{"compound": "*CH3CH2I → *C2H5 + *I on CH2CHCH2*-precovered Rh(111), 3.0 CH2CHCH2* nm⁻²", "system": "1.01 nm² cell", "method": "rev-vdW-DF2", "remark": "this method missed its lab check on clean surfaces' barriers; any barrier to entering the layer is left out", "energy of the transition state relative to the gas-phase reactant [eV]": -0.52}
{"compound": "bond scission in Ir(CH2CHCH2)3* to give Ir(CH2CHCH2)2* and CH2CHCH2* on Ir(111) with a pre-existing NH adlayer of density 3.7 nm⁻²", "system": "1.61 nm² cell", "method": "rev-vdW-DF2", "remark": "this method missed its lab check on clean surfaces' barriers; counts from the reactant's rearranged layer; the top may be too high, as its layer is in a higher form than the reactant's; the search may have missed a lower arrangement of the layer; any barrier to entering the layer is left out; DFT didn't follow the whole path; the saddle is mainly another motion than the bond's breaking", "energy of the transition state relative to the gas-phase reactant [eV]": 0.10}
{"compound": "*CH3CH2OH → *CH3CHOH + *H on PF3*-precovered Ru(0001), 2.9 PF3* nm⁻²", "system": "1.02 nm² cell", "method": "r²SCAN+rVV10//rev-vdW-DF2", "remark": "the same calculation in rev-vdW-DF2 missed its lab check on clean surfaces' barriers; any barrier to entering the layer is left out", "energy of the transition state relative to the gas-phase reactant [eV]": -0.45}
{"compound": "elementary step MoO2Br2* → MoOBr2* + O* on H-covered Mo(321) with 10.8 preadsorbed H atoms per nm²", "system": "1.11 nm² cell", "method": "rev-vdW-DF2", "remark": "this method missed its lab check on clean surfaces' barriers; further bonds break past the saddle", "energy of the transition state relative to the gas-phase reactant [eV]": -4.52, "energy of the transition state less that on the clean surface, both relative to the gas [eV]": 1.73}
{"compound": "dissociation of adsorbed MoO2Br2 into adsorbed MoO2Br and Br on the O-covered, Si-terminated Mo3Si(110) surface (11.8 O nm⁻²)", "system": "1.35 nm² cell", "method": "r²SCAN+rVV10//rev-vdW-DF2", "remark": "the same calculation in rev-vdW-DF2 missed its lab check on clean surfaces' barriers; the layer has a lower arrangement that the search missed; the saddle has no imaginary mode on a rigid slab; the surface itself rearranges; the layer rearranges into a higher form than its reference, and a lower one may exist; any barrier to entering the layer is left out", "energy of the transition state relative to the gas-phase reactant [eV]": -2.43}
{"compound": "Si3H8* → SiH3SiHSiH3* + H* step on Si-terminated TaSi2(10-12) at a CH3O precoverage of 7.9 nm⁻²", "system": "1.53 nm² cell", "method": "RPBE//rev-vdW-DF2", "remark": "the layer has a lower arrangement that the search missed; the surface itself rearranges; counts from the reactant's rearranged layer; the top may be too high, as its layer is in a higher form than the reactant's; the search may have missed a lower arrangement of the layer; may include a further rebuilding of the surface; getting through the layer probably has a higher barrier; only an estimate, as no saddle converged; further bonds break past the saddle", "energy of the transition state relative to the gas-phase reactant [eV]": 2.90}
{"compound": "SiH2I2(ad) → SiH2I(ad) + I(ad) on Ni/Si-terminated NiSi(111) precovered with PF3 at 2.6 × 10¹⁴ cm⁻²", "system": "1.16 nm² cell", "method": "RPBE//rev-vdW-DF2", "remark": "the layer rearranges into a higher form than its reference, and a lower one may exist; any barrier to entering the layer is left out", "energy of the transition state relative to the gas-phase reactant [eV]": 1.31}
{"compound": "surface reaction CoH(PF3)4_ads → Co(PF3)4_ads + H_ads on CoSi2(110), Co/Si termination", "method": "RPBE//rev-vdW-DF2", "energy of the transition state relative to the gas-phase reactant [eV]": 1.28}
{"compound": "Al(CH3)2Cl* → Al(CH3)2* + Cl* step on Al-terminated RuAl(100) at an acetylacetonate (acac) precoverage of 2.5 nm⁻²", "system": "1.61 nm² cell, acac: acetylacetonate", "method": "RPBE//rev-vdW-DF2", "remark": "the saddle has no imaginary mode on a rigid slab; any barrier to entering the layer is left out", "energy of the transition state relative to the gas-phase reactant [eV]": 0.72}
{"compound": "surface reaction Si2H6* → SiH3SiH2* + H* on silicon-terminated tetragonal WSi2(112) precovered with 4.8 CH3/nm²", "system": "1.24 nm² cell", "method": "RPBE//rev-vdW-DF2", "energy of the transition state relative to the gas-phase reactant [eV]": 1.59, "energy of the transition state less that on the clean surface, both relative to the gas [eV]": 0.99}
{"compound": "reaction Ni(CH2CHCH2)(Cp)* → Ni(Cp)* + CH2CHCH2* on Al/Ni-terminated NiAl(110) precovered with 5.3 CH3 per nm²", "system": "0.94 nm² cell", "method": "RPBE//rev-vdW-DF2", "remark": "DFT didn't follow the whole path", "energy of the transition state relative to the gas-phase reactant [eV]": 2.06}
{"compound": "reaction Al(CH3CH(CH2)CH3)3* → Al(CH3CH(CH2)CH3)2* + CH3CH(CH2)CH3* on Al-terminated θ-CuAl2(001) precovered with 7.1 Cl per nm²", "system": "1.83 nm² cell", "method": "RPBE//rev-vdW-DF2", "remark": "the surface itself rearranges; the layer rearranges into a higher form than its reference, and a lower one may exist; any barrier to entering the layer is left out", "energy of the transition state relative to the gas-phase reactant [eV]": 2.64}
{"compound": "Al(CH3)2Cl* → Al(CH3)2* + Cl* on F-precovered Al/Ir-terminated IrAl(110) (9.8 F/nm²)", "system": "1.02 nm² cell", "method": "RPBE//rev-vdW-DF2", "remark": "the layer has a lower arrangement that the search missed; the saddle has no imaginary mode on a rigid slab; the surface itself rearranges; the layer rearranges into a higher form than its reference, and a lower one may exist; the search may have missed a lower arrangement of the layer; may include a further rebuilding of the surface", "energy of the transition state relative to the gas-phase reactant [eV]": -0.96}
{"compound": "the reaction AlI3* → AlI2* + I* on Al-terminated Al3Ti(110) precovered with 17.1 Al per nm²", "system": "1.4 nm² cell", "method": "optB88-vdW//rev-vdW-DF2", "remark": "the same calculation in rev-vdW-DF2 missed its lab check on clean surfaces' barriers", "energy of the transition state relative to the gas-phase reactant [eV]": -1.57, "energy of the transition state less that on the clean surface, both relative to the gas [eV]": 0.80}
{"compound": "dissociation of adsorbed SiHCl3 into adsorbed SiCl3 and H on the Cl-covered, Si-terminated NbSi2(10-12) surface (9.1 Cl nm⁻²)", "system": "1.53 nm² cell", "method": "r²SCAN+rVV10//rev-vdW-DF2", "remark": "the same calculation in rev-vdW-DF2 missed its lab check on clean surfaces' barriers; the layer has a lower arrangement that the search missed; the surface itself rearranges; counts from the reactant's rearranged layer; the top may be too high, as its layer is in a higher form than the reactant's; the search may have missed a lower arrangement of the layer; may include a further rebuilding of the surface", "energy of the transition state relative to the gas-phase reactant [eV]": 1.51}
{"compound": "reaction CoCp(CO)2* → Co(cyclo[CCHCHCHCH])(CO)2* + H* on Co/Si-terminated CoSi(100) precovered with 14.1 Si per nm²", "system": "1.56 nm² cell", "method": "RPBE//rev-vdW-DF2", "remark": "the barrier may be too high, as the path starts above the reactants' lowest state; the surface itself rearranges", "energy of the transition state relative to the gas-phase reactant [eV]": 1.34}